DFT results

Formula; Case; Functional; Remark; Lower limit of the log10 uptake rate ratio (H-terminated Si/SiO2) at 250 °C; Upper bound of log₁₀ of the uptake rate on hydrogen-terminated silicon relative to SiO2 at 250 °C
Si(100)-(2×1), with one H on each dimer atom versus amorphous SiO2 with 4.1 OH per nm²; "initial uptake of Si2Cl6 after the inhibitor (dimethylamino)trimethylsilane (100 Pa; a full layer wherever it stays), precursor at 10 Pa"; transition-state theory on optB88-vdW//r2SCAN+rVV10 (no better than guessing on published processes); "r2SCAN+rVV10 missed its lab check on sticking probabilities; first steps on ideal surfaces, not a film's selectivity; one patch of a glass that a learned potential made; the limits are for a further step that takes 1 s or no time; the slab has a lower form; this approach missed its lab check on selectivity"; 3.5; 6.8